Relaxed structures from a DFT study of Rh on W's site at the ⟨100⟩ edge dislocation in W (Im-3m)

They can include metastable forms and reference structures, such as a clean host or a free molecule. Learned potentials proposed many of the starting structures, and made any amorphous part.

The defect in the dipole's cell (RhW587), relaxed in PBEsol with the first 382 atoms held:
588
Lattice="33.445 0 0 0.0809 31.2054 2.2307 0 0 8.9226" pbc="T T T"
W 2.45 0.112 2.232
W 15.821 0.064 2.232
W 5.795 0.27 2.232
W 12.425 0.322 2.232
W 9.115 0.389 2.233
W 24.232 1.835 2.231
W 20.968 1.888 2.232
W 27.504 1.912 2.231
W 30.802 2.045 2.232
W 17.658 2.068 2.232
W 0.664 2.185 2.232
W 3.999 2.333 2.232
W 14.274 2.309 2.232
W 7.396 2.539 2.232
W 10.779 2.627 2.232
W 22.636 4.068 2.231
W 25.859 4.076 2.231
W 19.402 4.161 2.232
W 29.096 4.163 2.231
W 16.137 4.323 2.232
W 32.348 4.284 2.231
W 2.171 4.414 2.232
W 12.809 4.541 2.233
W 5.481 4.56 2.232
W 8.957 4.834 2.232
W 21.084 6.326 2.231
W 24.266 6.288 2.231
W 27.449 6.329 2.231
W 17.896 6.437 2.232
W 30.641 6.422 2.231
W 0.392 6.541 2.232
W 14.69 6.59 2.232
W 3.595 6.667 2.232
W 11.393 6.681 2.233
W 6.807 6.814 2.232
W 22.718 8.534 2.231
W 25.854 8.534 2.232
W 19.59 8.608 2.232
W 28.993 8.598 2.231
W 16.487 8.743 2.232
W 32.126 8.707 2.232
W 1.792 8.837 2.232
W 13.454 8.913 2.232
W 4.85 8.987 2.232
W 7.802 9.185 2.233
W 10.563 9.183 2.232
W 21.205 10.814 2.231
W 24.3 10.77 2.231
W 27.401 10.803 2.231
W 18.135 10.932 2.232
W 30.495 10.9 2.231
W 0.12 11.032 2.232
W 15.109 11.109 2.232
W 3.159 11.185 2.232
W 12.132 11.34 2.232
W 6.156 11.366 2.233
W 9.147 11.52 2.232
W 31.969 13.237 2.232
W 16.683 13.304 2.232
W 1.557 13.392 2.232
W 13.679 13.516 2.232
W 4.576 13.559 2.232
W 7.603 13.698 2.233
W 10.657 13.694 2.232
W 33.437 15.603 2.232
W 15.21 15.702 2.232
W 3.022 15.76 2.233
W 6.063 15.893 2.233
W 9.124 15.944 2.233
W 12.184 15.875 2.233
W 1.46 17.969 2.232
W 4.512 18.101 2.233
W 13.72 18.072 2.232
W 7.584 18.179 2.233
W 10.661 18.172 2.233
W 2.935 20.306 2.233
W 6.028 20.403 2.233
W 9.13 20.437 2.233
W 12.224 20.392 2.233
W 4.436 22.608 2.233
W 7.576 22.673 2.232
W 10.712 22.672 2.233
W 2.789 24.784 2.233
W 5.981 24.877 2.233
W 9.164 24.918 2.233
W 12.345 24.88 2.233
W 1.082 26.922 2.233
W 4.334 27.044 2.233
W 14.027 27.045 2.232
W 7.571 27.131 2.233
W 10.794 27.138 2.233
W 32.765 29.021 2.232
W 15.771 29.138 2.232
W 2.628 29.161 2.232
W 5.926 29.295 2.233
W 12.462 29.318 2.232
W 9.198 29.371 2.233
W 17.608 31.142 2.232
W 30.98 31.095 2.232
W 0.782 0.036 4.463
W 4.119 0.189 4.463
W 14.101 0.205 4.463
W 7.46 0.346 4.463
W 10.766 0.388 4.463
W 22.601 1.844 4.462
W 25.863 1.861 4.462
W 19.317 1.969 4.462
W 29.15 1.976 4.462
W 32.454 2.115 4.462
W 15.971 2.182 4.463
W 2.324 2.257 4.463
W 5.684 2.424 4.463
W 12.457 2.529 4.462
W 9.075 2.605 4.463
W 21.022 4.102 4.462
W 24.245 4.059 4.462
W 27.475 4.113 4.462
W 17.77 4.238 4.462
W 30.719 4.221 4.462
W 0.532 4.348 4.462
W 14.488 4.428 4.463
W 3.808 4.481 4.462
W 7.179 4.674 4.463
W 10.594 4.912 4.462
W 22.674 6.297 4.462
W 25.855 6.3 4.462
W 19.489 6.374 4.462
W 29.042 6.37 4.462
W 16.29 6.512 4.463
W 32.237 6.48 4.462
W 1.988 6.603 4.462
W 5.187 6.731 4.463
W 13.061 6.655 4.463
W 8.479 6.904 4.462
W 24.284 8.525 4.462
W 21.151 8.563 4.462
W 27.423 8.559 4.462
W 30.56 8.65 4.462
W 18.032 8.67 4.462
W 0.24 8.77 4.463
W 14.951 8.826 4.463
W 3.329 8.908 4.463
W 11.968 9.009 4.462
W 6.335 9.067 4.464
W 9.197 9.36 4.463
W 22.75 10.782 4.462
W 25.85 10.777 4.462
W 28.95 10.845 4.462
W 19.666 10.865 4.462
W 16.614 11.014 4.463
W 32.033 10.962 4.462
W 1.644 11.107 4.463
W 13.614 11.212 4.463
W 4.661 11.273 4.463
W 7.637 11.475 4.463
W 10.658 11.481 4.463
W 0.043 13.313 4.463
W 15.179 13.408 4.463
W 3.068 13.475 4.463
W 6.085 13.639 4.463
W 12.176 13.619 4.463
W 9.13 13.722 4.463
W 1.507 15.683 4.463
W 4.54 15.831 4.463
W 13.7 15.797 4.463
W 7.59 15.933 4.464
W 10.656 15.926 4.463
W 2.984 18.04 4.463
W 12.194 18.133 4.463
W 6.046 18.15 4.464
W 9.123 18.187 4.464
W 4.48 20.361 4.463
W 7.579 20.429 4.463
W 10.68 20.424 4.464
W 2.869 22.557 4.463
W 6.007 22.647 4.463
W 12.279 22.643 4.463
W 9.146 22.681 4.463
W 4.387 24.836 4.464
W 7.574 24.906 4.463
W 10.756 24.91 4.463
W 2.711 26.986 4.463
W 5.955 27.093 4.463
W 9.185 27.148 4.463
W 12.408 27.104 4.463
W 0.975 29.091 4.463
W 4.28 29.231 4.463
W 14.113 29.237 4.463
W 7.566 29.345 4.463
W 10.829 29.363 4.463
W 32.647 31.17 4.463
W 2.45 0.112 6.693
W 15.821 0.064 6.694
W 5.795 0.27 6.694
W 12.425 0.322 6.694
W 9.115 0.389 6.694
W 24.232 1.835 6.693
W 20.968 1.888 6.693
W 27.504 1.912 6.693
W 30.802 2.045 6.693
W 17.658 2.068 6.693
W 0.664 2.185 6.693
W 3.999 2.333 6.693
W 14.274 2.309 6.694
W 7.396 2.539 6.694
W 10.779 2.627 6.694
W 22.636 4.068 6.693
W 25.859 4.076 6.693
W 19.402 4.161 6.693
W 29.096 4.163 6.693
W 16.137 4.323 6.693
W 32.348 4.284 6.693
W 2.171 4.414 6.693
W 12.809 4.541 6.694
W 5.481 4.56 6.694
W 8.957 4.834 6.694
W 21.084 6.326 6.693
W 24.266 6.288 6.693
W 27.449 6.329 6.693
W 17.896 6.437 6.693
W 30.641 6.422 6.693
W 0.392 6.541 6.693
W 14.69 6.59 6.693
W 3.595 6.667 6.693
W 11.393 6.681 6.694
W 6.807 6.814 6.693
W 22.718 8.534 6.693
W 25.854 8.534 6.693
W 19.59 8.608 6.693
W 28.993 8.598 6.693
W 16.487 8.743 6.693
W 32.126 8.707 6.693
W 1.792 8.837 6.693
W 13.454 8.913 6.693
W 4.85 8.987 6.694
W 7.802 9.185 6.694
W 10.563 9.183 6.694
W 21.205 10.814 6.693
W 24.3 10.77 6.692
W 27.401 10.803 6.693
W 18.135 10.932 6.693
W 30.495 10.9 6.693
W 0.12 11.032 6.693
W 15.109 11.109 6.693
W 3.159 11.185 6.693
W 12.132 11.34 6.693
W 6.156 11.366 6.694
W 9.147 11.52 6.694
W 31.969 13.237 6.693
W 16.683 13.304 6.693
W 1.557 13.392 6.693
W 13.679 13.516 6.694
W 4.576 13.559 6.694
W 7.603 13.698 6.694
W 10.657 13.694 6.694
W 33.437 15.603 6.694
W 15.21 15.702 6.693
W 3.022 15.76 6.694
W 6.063 15.893 6.694
W 9.124 15.944 6.694
W 12.184 15.875 6.694
W 1.46 17.969 6.694
W 4.512 18.101 6.694
W 13.72 18.072 6.694
W 7.584 18.179 6.694
W 10.661 18.172 6.694
W 2.935 20.306 6.694
W 6.028 20.403 6.694
W 9.13 20.437 6.694
W 12.224 20.392 6.694
W 4.436 22.608 6.694
W 7.576 22.673 6.694
W 10.712 22.672 6.694
W 2.789 24.784 6.694
W 5.981 24.877 6.694
W 9.164 24.918 6.694
W 12.345 24.88 6.694
W 1.082 26.922 6.694
W 4.334 27.044 6.694
W 14.027 27.045 6.694
W 7.571 27.131 6.694
W 10.794 27.138 6.694
W 32.765 29.021 6.693
W 15.771 29.138 6.694
W 2.628 29.161 6.694
W 5.926 29.295 6.694
W 12.462 29.318 6.694
W 9.198 29.371 6.694
W 17.608 31.142 6.693
W 30.98 31.095 6.693
W 0.782 0.036 8.924
W 4.119 0.189 8.924
W 14.101 0.205 8.925
W 7.46 0.346 8.925
W 10.766 0.388 8.925
W 22.601 1.844 8.924
W 25.863 1.861 8.924
W 19.317 1.969 8.924
W 29.15 1.976 8.924
W 32.454 2.115 8.924
W 15.971 2.182 8.924
W 2.324 2.257 8.924
W 5.684 2.424 8.925
W 12.457 2.529 8.924
W 9.075 2.605 8.925
W 21.022 4.102 8.924
W 24.245 4.059 8.924
W 27.475 4.113 8.924
W 17.77 4.238 8.924
W 30.719 4.221 8.924
W 0.532 4.348 8.924
W 14.488 4.428 8.925
W 3.808 4.481 8.924
W 7.179 4.674 8.924
W 10.594 4.912 8.924
W 22.674 6.297 8.924
W 25.855 6.3 8.924
W 19.489 6.374 8.924
W 29.042 6.37 8.923
W 16.29 6.512 8.924
W 32.237 6.48 8.924
W 1.988 6.603 8.924
W 5.187 6.731 8.925
W 13.061 6.655 8.925
W 8.479 6.904 8.924
W 24.284 8.525 8.924
W 21.151 8.563 8.924
W 27.423 8.559 8.924
W 30.56 8.65 8.924
W 18.032 8.67 8.924
W 0.24 8.77 8.924
W 14.951 8.826 8.924
W 3.329 8.908 8.924
W 11.968 9.009 8.924
W 6.335 9.067 8.925
W 9.196 9.36 8.925
W 22.75 10.782 8.924
W 25.85 10.777 8.924
W 28.95 10.845 8.924
W 19.666 10.865 8.924
W 16.614 11.014 8.925
W 32.033 10.962 8.924
W 1.644 11.107 8.925
W 13.614 11.212 8.924
W 4.661 11.273 8.925
W 7.637 11.475 8.925
W 10.658 11.481 8.925
W 0.043 13.313 8.925
W 15.179 13.408 8.924
W 3.068 13.475 8.924
W 6.085 13.639 8.925
W 12.176 13.619 8.925
W 9.13 13.722 8.925
W 1.507 15.683 8.924
W 4.54 15.831 8.924
W 13.7 15.797 8.924
W 7.59 15.933 8.924
W 10.656 15.926 8.924
W 2.984 18.04 8.924
W 12.194 18.133 8.924
W 6.046 18.15 8.924
W 9.123 18.187 8.924
W 4.48 20.361 8.924
W 7.579 20.429 8.924
W 10.68 20.424 8.924
W 2.869 22.557 8.924
W 6.007 22.647 8.924
W 12.279 22.643 8.924
W 9.146 22.681 8.924
W 4.387 24.836 8.924
W 7.574 24.906 8.924
W 10.756 24.91 8.924
W 2.711 26.986 8.924
W 5.955 27.093 8.924
W 9.185 27.148 8.924
W 12.408 27.104 8.924
W 0.975 29.091 8.924
W 4.28 29.231 8.924
W 14.113 29.237 8.924
W 7.566 29.345 8.924
W 10.829 29.363 8.924
W 32.647 31.17 8.924
W 22.768 13.036 2.231
W 25.845 13.027 2.231
W 19.71 13.137 2.232
W 28.917 13.106 2.231
W 21.245 15.335 2.232
W 24.305 15.263 2.233
W 27.368 15.309 2.232
W 30.409 15.445 2.232
W 18.221 15.509 2.232
W 22.774 17.52 2.23
W 25.825 17.507 2.232
W 28.852 17.648 2.232
W 19.757 17.704 2.232
W 31.871 17.816 2.232
W 16.751 17.907 2.231
W 24.29 19.696 2.209
W 27.268 19.838 2.227
W 21.318 19.888 2.227
W 30.266 20.022 2.23
W 18.334 20.105 2.23
W 33.307 20.175 2.232
W 15.3 20.276 2.232
W 22.908 22.063 2.234
W 28.562 22.221 2.231
W 20.009 22.299 2.231
W 31.629 22.371 2.233
W 1.3 22.5 2.231
W 16.955 22.464 2.233
W 13.843 22.597 2.231
W 26.588 24.387 2.222
W 22.022 24.52 2.246
W 29.821 24.538 2.23
W 18.745 24.616 2.23
W 33.033 24.666 2.232
W 15.535 24.768 2.232
W 24.458 26.371 2.234
W 27.936 26.641 2.229
W 20.615 26.673 2.229
W 31.252 26.79 2.231
W 17.293 26.882 2.231
W 22.649 28.579 2.231
W 26.029 28.663 2.229
W 19.153 28.899 2.23
W 29.425 28.87 2.231
W 24.314 30.817 2.231
W 21.004 30.886 2.232
W 27.632 30.934 2.23
W 25.623 22.025 2.262
W 24.306 13.018 4.462
W 21.235 13.075 4.462
W 27.383 13.055 4.462
W 18.192 13.214 4.462
W 30.446 13.165 4.462
W 22.773 15.282 4.462
W 25.838 15.272 4.462
W 19.731 15.416 4.462
W 28.89 15.374 4.462
W 31.923 15.524 4.463
W 16.716 15.606 4.462
W 24.3 17.492 4.462
W 21.257 17.594 4.462
W 27.344 17.564 4.462
W 30.362 17.732 4.462
W 18.255 17.806 4.462
W 33.386 17.895 4.462
W 15.24 17.997 4.463
W 22.779 19.73 4.462
W 25.793 19.728 4.462
W 28.765 19.933 4.462
W 19.832 20.007 4.463
W 31.782 20.101 4.462
W 1.394 20.245 4.463
W 16.824 20.195 4.462
W 13.767 20.341 4.463
W 24.24 21.827 4.462
W 27.105 22.137 4.461
W 21.476 22.217 4.463
W 30.103 22.298 4.463
W 18.482 22.384 4.463
W 33.188 22.438 4.462
W 15.401 22.536 4.463
W 24.931 24.304 4.463
W 28.232 24.478 4.462
W 20.361 24.557 4.462
W 31.433 24.604 4.463
W 1.19 24.727 4.463
W 17.141 24.695 4.462
W 13.942 24.832 4.463
W 22.834 26.29 4.463
W 26.238 26.53 4.462
W 29.613 26.725 4.462
W 18.939 26.782 4.462
W 32.895 26.858 4.462
W 15.66 26.968 4.463
W 24.353 28.604 4.462
W 20.971 28.681 4.463
W 27.742 28.78 4.462
W 31.101 28.948 4.462
W 17.457 29.025 4.462
W 22.662 30.819 4.462
W 25.969 30.86 4.462
W 19.328 31.001 4.462
W 29.309 31.016 4.462
W 22.768 13.036 6.693
W 25.845 13.027 6.693
W 19.71 13.137 6.693
W 28.917 13.105 6.693
W 21.246 15.335 6.692
W 24.305 15.263 6.691
W 27.368 15.309 6.692
W 30.409 15.445 6.692
W 18.221 15.508 6.693
W 22.774 17.521 6.694
W 25.826 17.507 6.692
W 28.852 17.648 6.693
W 19.757 17.704 6.692
W 31.871 17.816 6.693
W 16.751 17.907 6.693
W 24.29 19.697 6.715
W 27.268 19.839 6.697
W 21.318 19.888 6.699
W 30.266 20.022 6.695
W 18.334 20.104 6.695
W 33.307 20.176 6.693
W 15.3 20.276 6.693
W 25.623 22.025 6.661
W 22.908 22.064 6.69
W 28.561 22.221 6.693
W 20.009 22.299 6.694
W 31.629 22.37 6.692
W 1.3 22.5 6.695
W 16.955 22.464 6.692
W 13.843 22.598 6.694
W 26.588 24.388 6.702
W 22.021 24.52 6.677
W 29.821 24.538 6.695
W 18.745 24.616 6.695
W 33.033 24.666 6.693
W 15.535 24.768 6.694
W 24.458 26.371 6.69
W 27.936 26.64 6.695
W 20.615 26.673 6.694
W 31.252 26.79 6.694
W 17.293 26.882 6.694
W 22.649 28.579 6.693
W 26.029 28.663 6.695
W 19.153 28.899 6.694
W 29.425 28.87 6.694
W 24.314 30.817 6.693
W 21.004 30.886 6.693
W 27.632 30.934 6.694
W 24.306 13.019 8.923
W 21.235 13.075 8.924
W 27.384 13.055 8.923
W 18.192 13.214 8.924
W 30.446 13.167 8.924
W 22.772 15.282 8.923
W 25.838 15.271 8.923
W 19.73 15.415 8.923
W 28.891 15.372 8.923
W 31.923 15.525 8.924
W 16.716 15.607 8.924
W 24.299 17.479 8.923
W 21.253 17.589 8.923
W 27.35 17.551 8.923
W 30.362 17.731 8.924
W 18.256 17.807 8.924
W 33.386 17.896 8.923
W 15.241 17.997 8.924
W 22.767 19.727 8.924
W 25.803 19.703 8.924
W 28.763 19.938 8.923
W 19.831 20.013 8.924
W 31.782 20.104 8.924
W 1.395 20.245 8.924
W 16.824 20.198 8.924
W 13.767 20.342 8.924
Rh 24.302 21.781 8.922
W 27.034 22.133 8.923
W 21.554 22.211 8.924
W 30.075 22.299 8.924
W 18.513 22.385 8.924
W 33.182 22.437 8.924
W 15.409 22.536 8.924
W 24.835 24.285 8.924
W 20.379 24.543 8.923
W 28.221 24.467 8.924
W 31.432 24.601 8.924
W 1.19 24.727 8.924
W 17.143 24.692 8.924
W 13.941 24.832 8.924
W 22.84 26.274 8.925
W 26.218 26.504 8.924
W 29.608 26.719 8.924
W 18.944 26.774 8.923
W 32.893 26.857 8.924
W 15.661 26.967 8.924
W 24.348 28.601 8.923
W 20.973 28.68 8.924
W 27.731 28.771 8.923
W 31.101 28.947 8.924
W 17.459 29.024 8.924
W 22.663 30.819 8.923
W 25.969 30.86 8.924
W 19.328 31.002 8.924
W 29.308 31.014 8.924
